Computed values

[r2SCAN meta-GGA] Ti (P63/mmc), Os on Ti's site at the I2 stacking fault on (0001) (remark: not checked against measurements; a lower structure may be missing; this method probably overstates the magnetism): segregation energy at the site closest to the fault plane (negative = bound) = -0.073 eV, E_seg at the most stable site near the fault, negative for binding = -0.181 eV